{"compound": "amorphous SiO2 with a surface F coverage of 4.1 nm⁻²", "system": "etch step (*O)2SiF2 + CF3(g) → (*O)SiF2(CF3) + *O• (CF3• breaking the Si-O back bond, from the Si side), initial-state bond distances from one Si at the site: 1.56 and 1.58 Å to F, 1.60 and 1.61 Å to O, with the 1.61 Å bond breaking, surface cell of 1.45 nm²", "method": "HSE06-D3(BJ)//r²SCAN+rVV10", "remark": "one edge is a state of the slab's back; one patch of a glass that a learned potential made; one site of one small amorphous model; the surface is metastable, as it has a lower form", "computed E_g of the thin slab before reaction, surface states included [eV]": 7.63, "vacuum-aligned HOMO level of the starting slab [eV]": -9.82, "LUMO level of the slab before the etch step (E_vac = 0) [eV]": -2.19, "computed electronic gap of the thin slab model at the TS geometry, counting surface states [eV]": 2.48, "computed band gap of the thin slab with adsorbed products, including surface states [eV]": 3.35}
{"compound": "F-terminated Si(100)-(2×1) (one F per dimer atom)", "system": "etch step F2(g) → F (on a further Si and a further Si) + F (on the site's neighbour Si), with the surface's Si-Si parted (the first reaction of F2 near the Si-Si dimer bond of (*Si)2(*SiF)SiF; biaxially strained by -2%), periodic slab with a lateral area of 1.14 nm²", "method": "HSE06-D3(BJ)//r²SCAN+rVV10", "remark": "its k-points omit Γ, so the gap may be too wide", "computed E_g of the thin slab before reaction, surface states included [eV]": 1.87, "vacuum-aligned HOMO level of the starting slab [eV]": -6.96, "LUMO level of the slab before the etch step (E_vac = 0) [eV]": -5.09, "computed band gap of the thin slab with adsorbed products, including surface states [eV]": 1.50}
{"compound": "(0001) surface of β-Si3N4 terminated by OH (6.0 nm⁻²) and NH (6.0 nm⁻²)", "system": "etch step (*N)2(*NH)SiF + HCl(g) → (*N)2SiClF···*NH2 (HCl adding across the Si-N back bond (to *NH)), periodic slab with a lateral area of 1.50 nm²", "method": "HSE06-D3(BJ)//r²SCAN+rVV10", "remark": "one edge is a state of the slab's back; the surface is metastable, as it has a lower form", "computed E_g of the thin slab before reaction, surface states included [eV]": 4.99, "vacuum-aligned HOMO level of the starting slab [eV]": -7.22, "LUMO level of the slab before the etch step (E_vac = 0) [eV]": -2.22, "computed band gap of the thin slab with adsorbed products, including surface states [eV]": 5.00}